DFT results

compound & symmetry & system & method & remark & substitution energy E$_{sub}$ [eV] \\
\hline
W$_{2}$TiSi$_{2}$C$_{5}$ & P3m1, No. 156 & Ga-for-Si substitution (site 2 of 2), 1-in-8 replacement & GGA-PBEsol & - & 0.91 \\
SiO$_{2}$ & P$\bar{1}$, No. 2 & Pt-for-Si substitution (site 1 of 2), 1-in-12 replacement & PET-OMat-S (machine-learned potential) & doubtful & 9.89 \\